Calculations on the Cu Σ5(310) grain boundary with S at interstitial site 1 with r²SCAN (VASP, on a learned potential's structure, mesh ang: 32) yield a segregation energy per point defect of -0.721 eV. Calculations on variant 2 of the Ru (10-14) GB with S replacing the host atom at the large-volume site with PET-MAD (a learned potential) yield a segregation energy per point defect of -0.339 eV, a GB energy of 1.39 J/m² and a volume expansion per unit boundary area of 0.827 Å. With r²SCAN, we obtain for a Σ27(115) grain boundary in Cu with a vacancy at the tight site in a 3-fold supercell a segregation energy per point defect of -0.415 eV, a GB energy of 1.05 J/m², a volume expansion per unit boundary area of 0.281 Å and an area-specific resistance (ASR) of 0.1155 fΩ m². Calculations on a Σ9(114) grain boundary in W with B in hole 1 with PET-MAD (a learned potential) yield a segregation energy per point defect of -3.48 eV, a GB energy of -0.216 J/m² and a volume expansion per unit boundary area of 0.464 Å. With PET-MAD (a learned potential), we obtain for a (11-23) ruthenium grain boundary (form 2) containing an interstitial oxygen impurity at position 1 a segregation energy per point defect of -1.42 eV, a GB energy of 0.982 J/m² and a volume expansion per unit boundary area of 0.482 Å. With PET-MAD (a learned potential), we obtain for a Σ5(310) grain boundary in Mo with a vacancy at the tight site in a 3-fold supercell a segregation energy per point defect of -0.0797 eV, a GB energy of 2.52 J/m² and a volume expansion per unit boundary area of 0.419 Å. Calculations on Co Σ11(113) with N_i at GB site 1 with r²SCAN yield a segregation energy per point defect of -0.235 eV, a GB energy of 0.189 J/m², a volume expansion per unit boundary area of 0.407 Å and an area-specific resistance (ASR) of 0.9141 fΩ m². With PET-MAD (a learned potential), we obtain for a Σ3(111) grain boundary in Mo with C in hole 3 a segregation energy per point defect of -0.756 eV, a GB energy of 1.09 J/m² and a volume expansion per unit boundary area of 0.584 Å.